Crystal & Case & Functional & Remark & Solution energy (hexagonal La₂O₃ consumed, monoclinic HfO₂ formed) [eV per La] \\
\hline
unsupported 6-cation-layer (001) slab cleaved from ferroelectric o-HfO₂ (Pca21) & polar axis: c, cell: 1x2 (52 Å²), adsorbates per cell: 2 each of OH⁻ (positive face) and H⁺ (negative face), dopants per cell: 2 La on Hf sites (middle layers), O vacancies per cell: 1 & PBEsol on r2SCAN+rVV10 geometries & not checked against measurements; the doped film is only metastable & 0.06 \\